Ir(111)-(2×2) with 0.25 ML of O in fcc sites, surface Ir atom (bonded to O and 9 Ir, and to S of the adsorbate; 1.1 Å below the adsorbate-free surface's top heavy atom; one of 3 alike) beside reacted COS (split into CO (on Ir) and S (on Ir)), at a coverage of 0.98/nm²; RPBE ΔSCF on r²SCAN+rVV10 geometries (remark: its lab check passed, but had no case like this; other products may be lower); Ir 4f7/2 core-level binding energy (CLBE, Fermi-level reference, aligned to one measured peak): 60.97 eV; Ir 4f7/2 relative binding energy (substrate line set to zero): 0.16 eV